DFT results

| Crystal | Space group | Method | Result |
|---|---|---|---|
| La3Y | C2/m, No. 12 | r²SCAN | mean atomic volume 36 Å³/atom |
| Sr2GaSnP | P2_1/m, No. 11 | r2SCAN+rVV10 | ΔE_f -0.9 eV/atom |
| Na2H4TeO6 | C2/c | r2SCAN+rVV10 | stiffness coefficient c11 84.9 GPa; stiffness coefficient c12 32.5 GPa; stiffness coefficient c13 12.1 GPa; stiffness coefficient c22 87.3 GPa; stiffness coefficient c23 9.1 GPa; stiffness coefficient c33 120 GPa |
| CeNi9Si4 | I4/mcm | r²SCAN | reflectance at a wavelength of 450 nm 45 %; reflectance at a wavelength of 550 nm 52 %; reflectance at a wavelength of 633 nm 54 %; reflectance at a wavelength of 650 nm 54 % |
| TiIrPd | Cmcm, No. 63 | r²SCAN | real relative permittivity (n² − k²) at 633 nm 13; imaginary permittivity ε″ at 633 nm 33 |
| Tl3PbCu2F9 | C2, No. 5 | r2SCAN+U | mean atomic volume 16 Å³/atom |
| Li6Gd(BO3)3 | P21/c | HSE06 | theoretical band gap 6.5 eV |
| dimanganese nitride | C2/m, No. 12 | r²SCAN | bare conduction-electron plasma energy E_p 2.22 eV; minimum Drude plasma frequency over polarization directions 1.84 eV; lowest plasmon excitation energy 11.56 eV; absorptance averaged over the solar spectrum in the opaque limit 52 %; VLT (10 nm film) 27 %; hyperbolic bandwidth 0.00 eV |
| kesterite-type Cu2ZnGeTe4 | - | r2SCAN+rVV10 | stiffness coefficient c16 0.5 GPa |
| Cs2NiPu3O12 | R-3m, No. 166 | r²SCAN | ΔE_f -2.3 eV/atom |
| Sr2CrSbO6 | I4/m | r2SCAN+U | ab-plane hole mass 3.1 m_e; effective hole mass along the crystallographic c axis 15 m_e |
| Gd211 | Pnma, No. 62 | r²SCAN | m_e* (DOS) 16 m_e; effective conduction band density of states (300 K) 1.6e+21 cm^-3; gap to the next-higher conduction band in the same spin channel 0.00 eV; hole effective mass m_p* 5.1 m_e; hole DOS mass m_dh 8.7 m_e; valence band effective density of states N_v at room temperature 6.4e+20 cm^-3 |